Relaxed structures from a DFT study of Mn at the Σ11 (332)[1-10] symmetric tilt grain boundary in bcc Mo

They can include metastable forms and reference structures, such as a clean host or a free molecule. Learned potentials proposed many of the starting structures, and made any amorphous part.

A periodic cell (MnMo151, net moment 3 μB), relaxed in r2SCAN with the first 24 atoms held:
152
Lattice="8.9117 5.225 0 -8.9117 5.225 0 0 0 25.9668" pbc="T T T"
Mo 0 1.098 0.653
Mo -4.456 6.323 0.653
Mo 0 6.323 0.653
Mo 4.456 6.323 0.653
Mo -6.684 4.911 0.96
Mo -2.228 4.911 0.96
Mo 2.228 4.911 0.96
Mo 6.684 4.911 0.96
Mo -4.456 3.46 1.868
Mo 0 3.46 1.868
Mo 4.456 3.46 1.868
Mo 0 8.685 1.868
Mo 0 0.848 24.099
Mo -4.456 6.073 24.099
Mo 0 6.073 24.099
Mo 4.456 6.073 24.099
Mo -2.228 2.299 25.007
Mo 2.228 2.299 25.007
Mo -2.228 7.524 25.007
Mo 2.228 7.524 25.007
Mo -4.456 3.711 25.314
Mo 0 3.711 25.314
Mo 4.456 3.711 25.314
Mo 0 8.936 25.314
Mo -2.229 2.033 2.454
Mo 2.228 2.033 2.455
Mo -2.229 7.257 2.454
Mo 2.227 7.258 2.457
Mo 0.001 0.589 3.149
Mo -4.455 5.814 3.15
Mo 4.455 5.814 3.149
Mo 0 5.815 3.15
Mo -6.683 4.407 3.785
Mo -2.228 4.406 3.787
Mo 2.228 4.406 3.785
Mo 6.685 4.407 3.785
Mo -4.454 2.976 4.494
Mo -0.001 2.975 4.494
Mo 4.459 2.977 4.495
Mo -0.003 8.201 4.495
Mo -2.226 1.552 5.141
Mo 2.231 1.555 5.143
Mo -2.226 6.779 5.145
Mo 2.231 6.78 5.143
Mo 0.005 0.125 5.821
Mo 4.455 5.349 5.821
Mo -4.457 5.351 5.822
Mo 0.003 5.351 5.823
Mo -6.679 3.924 6.491
Mo -2.225 3.929 6.496
Mo 2.228 3.925 6.492
Mo 6.687 3.927 6.496
Mo 0.001 2.501 7.164
Mo -4.452 7.725 7.166
Mo 0.005 7.725 7.166
Mo 4.464 7.726 7.165
Mo -6.678 6.298 7.848
Mo -2.225 6.298 7.841
Mo 2.229 6.298 7.848
Mo 6.687 6.299 7.841
Mo -4.451 4.877 8.496
Mo 0.005 4.877 8.497
Mo 4.457 4.876 8.486
Mo 0.01 10.101 8.486
Mo -2.222 3.444 9.202
Mo 2.227 3.44 9.195
Mo -2.223 8.681 9.191
Mo 2.241 8.665 9.195
Mo -0.003 2.04 9.835
Mo -4.434 7.265 9.839
Mo -0.013 7.265 9.838
Mo 4.469 7.265 9.835
Mo -6.675 5.819 10.531
Mo -2.222 5.821 10.546
Mo 2.233 5.819 10.531
Mo 6.691 5.794 10.535
Mo -4.446 4.4 11.125
Mo 0.005 4.4 11.124
Mo 4.441 4.4 11.103
Mo 0.028 9.625 11.104
Mo -2.224 2.942 12.024
Mo 2.229 2.931 11.991
Mo 2.234 8.155 11.99
Mn -2.225 8.265 12.138
Mo -0.007 1.522 12.333
Mo 4.474 6.748 12.332
Mo -4.468 6.757 12.342
Mo 0.02 6.758 12.34
Mo -4.474 4.109 13.633
Mo 0.012 4.11 13.632
Mo 4.469 4.111 13.624
Mo -0.016 9.336 13.625
Mo -6.694 5.527 13.934
Mo -2.228 5.512 13.867
Mo 2.238 5.526 13.934
Mo 6.684 5.555 13.971
Mo 0.002 1.748 14.858
Mo -4.457 6.965 14.861
Mo -0.004 6.965 14.86
Mo 4.45 6.972 14.858
Mo -2.23 3.182 15.421
Mo 2.235 3.18 15.43
Mo -2.229 8.404 15.427
Mo 2.219 8.404 15.431
Mo -4.455 4.625 16.128
Mo -0.003 4.625 16.128
Mo 4.453 4.623 16.131
Mo 0.001 9.847 16.13
Mo -6.687 6.035 16.767
Mo -2.231 6.034 16.763
Mo 2.226 6.035 16.768
Mo 6.681 6.037 16.767
Mo -0.001 2.243 17.473
Mo -4.456 7.467 17.474
Mo -0.001 7.466 17.474
Mo 4.457 7.468 17.473
Mo -2.23 3.668 18.122
Mo 2.225 3.667 18.122
Mo -2.23 8.89 18.116
Mo 2.227 8.892 18.122
Mo -4.456 5.096 18.799
Mo -0.002 5.096 18.799
Mo 4.455 5.096 18.8
Mo -0.001 10.321 18.8
Mo -6.685 6.523 19.474
Mo -2.229 6.523 19.474
Mo 2.227 6.523 19.474
Mo 6.683 6.524 19.474
Mo -4.457 2.725 20.146
Mo -0.001 2.725 20.147
Mo 4.455 2.725 20.146
Mo -0.002 7.951 20.146
Mo -6.684 4.155 20.823
Mo -2.228 4.156 20.823
Mo 2.227 4.155 20.823
Mo 6.684 4.155 20.823
Mo -0.002 0.354 21.474
Mo -4.458 5.579 21.473
Mo -0.002 5.579 21.473
Mo 4.454 5.579 21.474
Mo -2.227 1.786 22.18
Mo 2.228 1.785 22.181
Mo -2.228 7.011 22.181
Mo 2.228 7.011 22.181
Mo -4.457 3.196 22.817
Mo -0.001 3.196 22.817
Mo 4.454 3.196 22.817
Mo -0.001 8.421 22.817
Mo -6.684 4.642 23.513
Mo -2.229 4.643 23.513
Mo 2.227 4.642 23.513
Mo 6.683 4.642 23.513

A slab (MnMo151, net moment 3.7 μB), relaxed in r2SCAN with the first 24 atoms held:
152
Lattice="8.9117 5.225 0 -8.9117 5.225 0 0 0 37.54" pbc="T T F"
Mo -0.002 0.821 16.909
Mo -4.458 6.046 16.909
Mo -0.002 6.046 16.909
Mo 4.454 6.046 16.909
Mo -2.23 2.281 17.808
Mo 2.226 2.281 17.808
Mo -2.23 7.506 17.808
Mo 2.226 7.506 17.808
Mo -4.458 3.699 18.123
Mo -0.002 3.699 18.123
Mo 4.454 3.699 18.123
Mo -0.002 8.924 18.123
Mo -0.002 1.111 19.419
Mo -4.458 6.336 19.419
Mo -0.002 6.336 19.419
Mo 4.454 6.336 19.419
Mo -6.686 4.928 19.713
Mo -2.23 4.928 19.713
Mo 2.226 4.928 19.713
Mo 6.682 4.928 19.713
Mo -4.458 3.476 20.641
Mo -0.002 3.476 20.641
Mo 4.454 3.476 20.641
Mo -0.002 8.701 20.641
Mo -4.458 4.196 6.486
Mo -0.002 4.196 6.486
Mo 4.453 4.196 6.486
Mo -0.003 9.421 6.486
Mo -6.687 5.538 7.045
Mo -2.231 5.538 7.045
Mo 2.225 5.538 7.045
Mo 6.681 5.538 7.045
Mo -0.002 1.804 7.619
Mo -4.458 7.029 7.619
Mo -0.002 7.029 7.619
Mo 4.454 7.029 7.619
Mo -2.228 3.152 8.18
Mo 2.228 3.152 8.18
Mo -2.228 8.377 8.18
Mo 2.228 8.377 8.18
Mo -4.457 4.619 8.909
Mo -0.001 4.619 8.909
Mo 4.455 4.619 8.909
Mo -0.001 9.844 8.909
Mo -6.685 6.008 9.569
Mo -2.229 6.008 9.569
Mo 2.226 6.008 9.569
Mo 6.682 6.008 9.569
Mo 0 2.242 10.251
Mo -4.456 7.466 10.251
Mo 0 7.467 10.251
Mo 4.455 7.466 10.251
Mo -2.231 3.652 10.926
Mo 2.225 3.652 10.926
Mo -2.231 8.877 10.926
Mo 2.225 8.877 10.927
Mo -4.457 5.082 11.629
Mo -0.001 5.082 11.63
Mo 4.455 5.082 11.629
Mo -0.001 10.307 11.63
Mo -6.686 6.514 12.286
Mo -2.231 6.514 12.286
Mo 2.225 6.514 12.287
Mo 6.681 6.514 12.287
Mo -4.459 2.718 12.956
Mo -0.003 2.718 12.955
Mo 4.453 2.718 12.955
Mo -0.003 7.943 12.955
Mo -6.686 4.138 13.64
Mo -2.23 4.138 13.64
Mo 2.226 4.137 13.64
Mo 6.682 4.137 13.64
Mo -0.003 0.334 14.275
Mo -4.459 5.559 14.276
Mo -0.003 5.559 14.275
Mo 4.453 5.559 14.276
Mo -2.23 1.765 14.979
Mo 2.225 1.765 14.979
Mo -2.231 6.99 14.979
Mo 2.225 6.99 14.979
Mo -4.459 3.173 15.619
Mo -0.003 3.173 15.62
Mo 4.453 3.173 15.62
Mo -0.003 8.398 15.62
Mo -6.687 4.62 16.31
Mo -2.231 4.621 16.31
Mo 2.225 4.621 16.31
Mo 6.681 4.621 16.31
Mo -2.231 2.044 21.227
Mo 2.224 2.044 21.222
Mo -2.23 7.269 21.22
Mo 2.225 7.269 21.228
Mo 0 0.599 21.923
Mo -4.46 5.821 21.922
Mo -0.006 5.824 21.923
Mo 4.452 5.824 21.918
Mo -6.687 4.415 22.561
Mo -2.231 4.416 22.561
Mo 2.225 4.414 22.561
Mo 6.682 4.414 22.561
Mo -4.458 2.982 23.267
Mo -0.003 2.983 23.261
Mo 4.453 2.985 23.255
Mo -0.005 8.209 23.262
Mo -2.233 1.561 23.897
Mo 2.235 1.566 23.908
Mo -2.238 6.79 23.908
Mo 2.227 6.787 23.898
Mo -0.001 0.144 24.582
Mo -4.46 5.369 24.588
Mo -0.002 5.369 24.583
Mo 4.453 5.357 24.589
Mo -6.689 3.938 25.25
Mo -2.228 3.939 25.251
Mo 2.224 3.936 25.252
Mo 6.681 3.935 25.254
Mo -0.002 2.505 25.905
Mo -4.456 7.732 25.941
Mo -0.002 7.731 25.904
Mo 4.455 7.737 25.914
Mo -6.688 6.298 26.614
Mo -2.228 6.299 26.613
Mo 2.229 6.303 26.611
Mo 6.679 6.304 26.609
Mo -4.457 4.888 27.284
Mo -0.001 4.891 27.29
Mo 4.454 4.888 27.283
Mo 0.001 10.115 27.29
Mo -2.22 3.436 27.967
Mo 2.216 3.434 27.975
Mo -2.216 8.661 27.974
Mo 2.218 8.659 27.966
Mo -0.003 2.032 28.617
Mo -4.455 7.268 28.61
Mo 0 7.256 28.618
Mo 4.456 7.26 28.629
Mo -6.629 5.836 29.38
Mo -2.284 5.835 29.378
Mo 2.243 5.818 29.355
Mo 6.668 5.818 29.352
Mo -4.458 4.4 29.889
Mo 4.456 4.405 29.921
Mo 0.007 4.461 29.908
Mo -0.011 9.686 29.908
Mo -2.213 2.977 30.491
Mo 2.155 3.007 30.488
Mo -2.158 8.235 30.488
Mo 2.21 8.201 30.49
Mo -0.015 1.611 31.041
Mo 0.005 6.838 31.04
Mo 4.455 6.835 31.045
Mn -4.457 6.827 31.214

A slab (MnMo152, net moment 3.7 μB), relaxed in r2SCAN with the first 24 atoms held:
153
Lattice="8.9117 5.225 0 -8.9117 5.225 0 0 0 37.54" pbc="T T F"
Mo -0.002 0.821 16.909
Mo -4.458 6.046 16.909
Mo -0.002 6.046 16.909
Mo 4.454 6.046 16.909
Mo -2.23 2.281 17.808
Mo 2.226 2.281 17.808
Mo -2.23 7.506 17.808
Mo 2.226 7.506 17.808
Mo -4.458 3.699 18.123
Mo -0.002 3.699 18.123
Mo 4.454 3.699 18.123
Mo -0.002 8.924 18.123
Mo -0.002 1.111 19.419
Mo -4.458 6.336 19.419
Mo -0.002 6.336 19.419
Mo 4.454 6.336 19.419
Mo -6.686 4.928 19.713
Mo -2.23 4.928 19.713
Mo 2.226 4.928 19.713
Mo 6.682 4.928 19.713
Mo -4.458 3.476 20.641
Mo -0.002 3.476 20.641
Mo 4.454 3.476 20.641
Mo -0.002 8.701 20.641
Mo -4.458 4.198 6.487
Mo -0.002 4.198 6.487
Mo 4.454 4.198 6.487
Mo -0.002 9.423 6.487
Mo -6.687 5.54 7.046
Mo -2.231 5.54 7.046
Mo 2.225 5.54 7.046
Mo 6.681 5.54 7.046
Mo -0.002 1.806 7.62
Mo -4.458 7.031 7.62
Mo -0.002 7.031 7.62
Mo 4.454 7.031 7.62
Mo -2.228 3.154 8.18
Mo 2.228 3.154 8.18
Mo -2.228 8.379 8.18
Mo 2.228 8.379 8.18
Mo -4.457 4.621 8.91
Mo -0.001 4.621 8.91
Mo 4.455 4.621 8.91
Mo -0.001 9.846 8.91
Mo -6.685 6.009 9.569
Mo -2.229 6.01 9.569
Mo 2.226 6.01 9.569
Mo 6.682 6.01 9.569
Mo 0 2.243 10.252
Mo -4.456 7.468 10.252
Mo 0 7.468 10.252
Mo 4.455 7.468 10.252
Mo -2.231 3.654 10.927
Mo 2.225 3.654 10.927
Mo -2.231 8.878 10.927
Mo 2.225 8.879 10.927
Mo -4.457 5.083 11.63
Mo -0.001 5.083 11.63
Mo 4.455 5.084 11.63
Mo -0.001 10.308 11.63
Mo -6.686 6.515 12.287
Mo -2.231 6.515 12.287
Mo 2.225 6.515 12.287
Mo 6.681 6.515 12.287
Mo -4.459 2.719 12.956
Mo -0.003 2.719 12.956
Mo 4.453 2.719 12.956
Mo -0.003 7.944 12.956
Mo -6.686 4.138 13.64
Mo -2.23 4.138 13.64
Mo 2.226 4.138 13.64
Mo 6.682 4.138 13.64
Mo -0.003 0.335 14.276
Mo -4.459 5.56 14.276
Mo -0.003 5.56 14.276
Mo 4.453 5.56 14.276
Mo -2.23 1.765 14.979
Mo 2.225 1.765 14.979
Mo -2.23 6.99 14.979
Mo 2.225 6.99 14.979
Mo -4.459 3.173 15.62
Mo -0.003 3.173 15.62
Mo 4.453 3.173 15.62
Mo -0.003 8.398 15.62
Mo -6.687 4.621 16.31
Mo -2.231 4.621 16.31
Mo 2.225 4.621 16.31
Mo 6.681 4.621 16.31
Mo -2.231 2.045 21.229
Mo 2.225 2.044 21.228
Mo -2.231 7.27 21.228
Mo 2.224 7.272 21.226
Mo -0.003 0.597 21.919
Mo -4.459 5.822 21.919
Mo -0.003 5.823 21.921
Mo 4.453 5.823 21.921
Mo -6.686 4.414 22.561
Mo -2.232 4.415 22.561
Mo 2.225 4.417 22.557
Mo 6.682 4.415 22.562
Mo -4.46 2.983 23.266
Mo -0.002 2.985 23.267
Mo 4.452 2.985 23.266
Mo -0.002 8.209 23.266
Mo -2.229 1.563 23.899
Mo 2.226 1.564 23.899
Mo -2.23 6.788 23.899
Mo 2.226 6.785 23.899
Mo -0.004 0.143 24.587
Mo -4.457 5.367 24.587
Mo -0.002 5.366 24.585
Mo 4.452 5.366 24.586
Mo -6.686 3.94 25.255
Mo -2.229 3.94 25.252
Mo 2.226 3.939 25.263
Mo 6.68 3.939 25.252
Mo -0.004 2.506 25.915
Mo -4.454 7.731 25.915
Mo -0.003 7.731 25.913
Mo 4.456 7.731 25.913
Mo -6.686 6.302 26.605
Mo -2.228 6.301 26.612
Mo 2.225 6.308 26.61
Mo 6.679 6.302 26.611
Mo -4.444 4.886 27.279
Mo -0.002 4.889 27.292
Mo 4.457 4.888 27.292
Mo -0.013 10.111 27.279
Mo -2.235 3.435 27.98
Mo 2.227 3.452 27.96
Mo -2.223 8.661 27.98
Mo 2.227 8.662 27.961
Mo -0.004 2.042 28.63
Mo -4.454 7.266 28.63
Mo 0.003 7.263 28.632
Mo 4.452 7.263 28.631
Mo -6.684 5.828 29.259
Mo -2.225 5.802 29.358
Mo 2.228 5.778 29.359
Mo 6.682 5.801 29.358
Mo 0.001 4.452 29.928
Mo 4.452 4.453 29.927
Mo -4.468 4.459 29.97
Mo 0.01 9.683 29.971
Mo 2.226 2.92 30.531
Mo -2.243 2.971 30.497
Mo -2.219 8.193 30.497
Mo 2.227 8.174 30.5
Mo -0.01 1.621 31.079
Mo -4.45 6.843 31.08
Mo 0.006 6.848 31.06
Mo 4.444 6.849 31.06
Mn -6.69 5.342 31.859

A slab (MnMo151, net moment 3.7 μB), relaxed in r2SCAN with the first 24 atoms held:
152
Lattice="8.9117 5.225 0 -8.9117 5.225 0 0 0 37.54" pbc="T T F"
Mo -0.002 0.821 16.909
Mo -4.458 6.046 16.909
Mo -0.002 6.046 16.909
Mo 4.454 6.046 16.909
Mo -2.23 2.281 17.808
Mo 2.226 2.281 17.808
Mo -2.23 7.506 17.808
Mo 2.226 7.506 17.808
Mo -4.458 3.699 18.123
Mo -0.002 3.699 18.123
Mo 4.454 3.699 18.123
Mo -0.002 8.924 18.123
Mo -0.002 1.111 19.419
Mo -4.458 6.336 19.419
Mo -0.002 6.336 19.419
Mo 4.454 6.336 19.419
Mo -6.686 4.928 19.713
Mo -2.23 4.928 19.713
Mo 2.226 4.928 19.713
Mo 6.682 4.928 19.713
Mo -4.458 3.476 20.641
Mo -0.002 3.476 20.641
Mo 4.454 3.476 20.641
Mo -0.002 8.701 20.641
Mo -4.458 4.201 6.486
Mo -0.003 4.201 6.486
Mo 4.454 4.201 6.486
Mo -0.003 9.425 6.486
Mo -6.687 5.542 7.046
Mo -2.231 5.542 7.046
Mo 2.225 5.542 7.046
Mo 6.681 5.542 7.046
Mo -0.002 1.809 7.62
Mo -4.458 7.034 7.62
Mo -0.002 7.034 7.62
Mo 4.454 7.033 7.62
Mo -2.228 3.156 8.18
Mo 2.228 3.156 8.18
Mo -2.228 8.381 8.18
Mo 2.228 8.381 8.18
Mo -4.457 4.623 8.909
Mo -0.001 4.623 8.909
Mo 4.455 4.623 8.91
Mo -0.001 9.848 8.909
Mo -6.685 6.011 9.569
Mo -2.23 6.011 9.569
Mo 2.226 6.011 9.569
Mo 6.682 6.011 9.569
Mo 0 2.245 10.251
Mo -4.456 7.47 10.251
Mo -0.001 7.47 10.251
Mo 4.455 7.47 10.251
Mo -2.231 3.655 10.927
Mo 2.225 3.655 10.927
Mo -2.231 8.88 10.927
Mo 2.225 8.88 10.927
Mo -4.457 5.085 11.63
Mo -0.001 5.085 11.63
Mo 4.455 5.085 11.63
Mo -0.001 10.31 11.63
Mo -6.686 6.517 12.287
Mo -2.231 6.517 12.287
Mo 2.225 6.517 12.287
Mo 6.681 6.517 12.287
Mo -4.459 2.721 12.956
Mo -0.003 2.72 12.956
Mo 4.453 2.721 12.956
Mo -0.003 7.946 12.956
Mo -6.686 4.139 13.64
Mo -2.23 4.139 13.64
Mo 2.226 4.139 13.64
Mo 6.682 4.139 13.64
Mo -0.003 0.336 14.276
Mo -4.459 5.561 14.276
Mo -0.003 5.561 14.276
Mo 4.453 5.561 14.276
Mo -2.23 1.766 14.979
Mo 2.225 1.766 14.979
Mo -2.23 6.991 14.979
Mo 2.226 6.991 14.979
Mo -4.459 3.174 15.62
Mo -0.003 3.174 15.62
Mo 4.453 3.174 15.619
Mo -0.003 8.399 15.619
Mo -6.687 4.621 16.311
Mo -2.231 4.622 16.311
Mo 2.225 4.621 16.311
Mo 6.681 4.622 16.311
Mo -2.231 2.047 21.223
Mo 2.224 2.046 21.23
Mo -2.231 7.269 21.228
Mo 2.225 7.271 21.23
Mo -0.004 0.599 21.921
Mo -4.459 5.823 21.921
Mo -0.003 5.824 21.921
Mo 4.453 5.824 21.92
Mo -6.686 4.416 22.559
Mo -2.23 4.415 22.561
Mo 2.224 4.416 22.56
Mo 6.682 4.417 22.553
Mo -4.458 2.985 23.265
Mo -0.006 2.986 23.265
Mo 4.455 2.988 23.269
Mo -0.006 8.212 23.269
Mo -2.23 1.56 23.901
Mo 2.225 1.566 23.899
Mo -2.231 6.791 23.901
Mo 2.227 6.79 23.899
Mo -0.001 0.141 24.584
Mo -4.46 5.369 24.584
Mo -0.003 5.369 24.585
Mo 4.451 5.366 24.584
Mo -6.686 3.94 25.252
Mo -2.231 3.946 25.258
Mo 2.222 3.941 25.253
Mo 6.681 3.937 25.263
Mo -0.004 2.509 25.912
Mo -4.463 7.727 25.908
Mo 0.004 7.728 25.907
Mo 4.457 7.735 25.913
Mo -6.684 6.302 26.615
Mo -2.232 6.306 26.613
Mo 2.223 6.303 26.615
Mo 6.68 6.311 26.607
Mo -4.455 4.892 27.294
Mo -0.004 4.892 27.295
Mo 4.452 4.89 27.287
Mo 0.002 10.115 27.287
Mo -2.23 8.678 27.918
Mo -2.23 3.437 27.971
Mo 2.224 3.427 27.966
Mo 2.228 8.652 27.966
Mo -0.012 2.039 28.631
Mo -4.423 7.281 28.648
Mo -0.037 7.281 28.646
Mo 4.464 7.263 28.631
Mo -6.684 5.808 29.343
Mo 2.227 5.807 29.343
Mo 6.683 5.774 29.331
Mo -2.23 5.786 29.37
Mo 4.434 4.449 29.907
Mo -4.469 4.462 29.929
Mo 0.009 4.464 29.929
Mo 0.017 9.677 29.909
Mo 2.224 2.946 30.491
Mo -2.233 2.959 30.499
Mo 2.225 8.171 30.489
Mn -2.231 8.238 30.562
Mo -0.024 1.611 31.048
Mo 0.073 6.813 31.049
Mo 4.472 6.834 31.048
Mo -4.538 6.812 31.051

A slab (MnMo152, net moment 3.7 μB), relaxed in r2SCAN with the first 24 atoms held:
153
Lattice="8.9117 5.225 0 -8.9117 5.225 0 0 0 37.54" pbc="T T F"
Mo -0.002 0.821 16.909
Mo -4.458 6.046 16.909
Mo -0.002 6.046 16.909
Mo 4.454 6.046 16.909
Mo -2.23 2.281 17.808
Mo 2.226 2.281 17.808
Mo -2.23 7.506 17.808
Mo 2.226 7.506 17.808
Mo -4.458 3.699 18.123
Mo -0.002 3.699 18.123
Mo 4.454 3.699 18.123
Mo -0.002 8.924 18.123
Mo -0.002 1.111 19.419
Mo -4.458 6.336 19.419
Mo -0.002 6.336 19.419
Mo 4.454 6.336 19.419
Mo -6.686 4.928 19.713
Mo -2.23 4.928 19.713
Mo 2.226 4.928 19.713
Mo 6.682 4.928 19.713
Mo -4.458 3.476 20.641
Mo -0.002 3.476 20.641
Mo 4.454 3.476 20.641
Mo -0.002 8.701 20.641
Mn 2.222 7.914 5.681
Mo -4.451 4.192 6.46
Mo 0.005 4.197 6.481
Mo 4.445 4.197 6.481
Mo -0.01 9.419 6.462
Mo -6.686 5.494 7.009
Mo -2.219 5.541 7.043
Mo 2.226 5.523 7.04
Mo 6.668 5.545 7.043
Mo 0.001 1.8 7.612
Mo -4.46 7.026 7.613
Mo 0.009 7.03 7.569
Mo 4.443 7.032 7.57
Mo -2.226 3.15 8.182
Mo 2.228 3.126 8.181
Mo -2.23 8.374 8.182
Mo 2.227 8.401 8.281
Mo -4.454 4.615 8.91
Mo 0.003 4.612 8.909
Mo 4.452 4.612 8.909
Mo -0.004 9.84 8.91
Mo -6.685 6.025 9.581
Mo -2.223 6.009 9.561
Mo 2.226 6.01 9.58
Mo 6.677 6.009 9.561
Mo -0.002 2.237 10.248
Mo -4.455 7.462 10.249
Mo -0.013 7.46 10.262
Mo 4.468 7.46 10.262
Mo -2.228 3.65 10.928
Mo 2.225 3.657 10.93
Mo -2.233 8.876 10.928
Mo 2.226 8.876 10.934
Mo -4.454 5.08 11.625
Mo -0.003 5.08 11.628
Mo 4.456 5.08 11.628
Mo -0.004 10.305 11.626
Mo -6.686 6.513 12.278
Mo -2.232 6.513 12.289
Mo 2.225 6.514 12.286
Mo 6.682 6.514 12.289
Mo -4.458 2.717 12.952
Mo -0.003 2.715 12.955
Mo 4.452 2.715 12.954
Mo -0.004 7.942 12.953
Mo -6.686 4.138 13.64
Mo -2.23 4.136 13.639
Mo 2.226 4.134 13.64
Mo 6.682 4.137 13.64
Mo -0.003 0.334 14.274
Mo -4.46 5.559 14.275
Mo -0.003 5.558 14.275
Mo 4.451 5.557 14.275
Mo -2.232 1.764 14.979
Mo 2.225 1.766 14.983
Mo -2.23 6.989 14.978
Mo 2.225 6.988 14.979
Mo -4.459 3.172 15.621
Mo -0.003 3.173 15.62
Mo 4.453 3.173 15.62
Mo -0.003 8.397 15.621
Mo -6.687 4.619 16.31
Mo -2.231 4.62 16.31
Mo 2.224 4.622 16.312
Mo 6.681 4.62 16.309
Mo -2.231 2.046 21.228
Mo 2.225 2.046 21.228
Mo -2.231 7.271 21.228
Mo 2.225 7.271 21.228
Mo -0.003 0.598 21.921
Mo -4.459 5.823 21.921
Mo -0.003 5.824 21.921
Mo 4.453 5.823 21.921
Mo -6.686 4.416 22.561
Mo -2.23 4.416 22.561
Mo 2.225 4.416 22.561
Mo 6.681 4.416 22.561
Mo -4.459 2.986 23.265
Mo -0.003 2.986 23.265
Mo 4.453 2.986 23.265
Mo -0.003 8.211 23.265
Mo -2.23 1.565 23.898
Mo 2.226 1.564 23.898
Mo -2.23 6.789 23.898
Mo 2.226 6.789 23.898
Mo -0.003 0.145 24.584
Mo -4.459 5.37 24.584
Mo -0.003 5.37 24.584
Mo 4.453 5.37 24.584
Mo -6.687 3.941 25.254
Mo -2.231 3.941 25.254
Mo 2.225 3.941 25.254
Mo 6.681 3.941 25.254
Mo -0.002 2.509 25.911
Mo -4.457 7.734 25.911
Mo -0.002 7.734 25.911
Mo 4.454 7.734 25.911
Mo -6.687 6.304 26.613
Mo -2.231 6.304 26.613
Mo 2.225 6.304 26.613
Mo 6.681 6.304 26.613
Mo -4.457 4.894 27.289
Mo -0.001 4.894 27.289
Mo 4.455 4.894 27.289
Mo -0.001 10.119 27.289
Mo -2.23 3.435 27.971
Mo 2.226 3.435 27.971
Mo -2.23 8.66 27.971
Mo 2.226 8.66 27.971
Mo -0.001 2.047 28.63
Mo -4.457 7.271 28.63
Mo -0.001 7.271 28.63
Mo 4.455 7.271 28.63
Mo -6.684 5.804 29.36
Mo -2.228 5.804 29.36
Mo 2.227 5.804 29.36
Mo 6.683 5.804 29.36
Mo -4.458 4.457 29.92
Mo -0.002 4.457 29.92
Mo 4.453 4.457 29.92
Mo -0.002 9.682 29.92
Mo -2.231 2.965 30.494
Mo 2.225 2.965 30.494
Mo -2.231 8.19 30.494
Mo 2.225 8.19 30.494
Mo -0.003 1.624 31.054
Mo -4.459 6.849 31.054
Mo -0.003 6.849 31.054
Mo 4.453 6.849 31.054
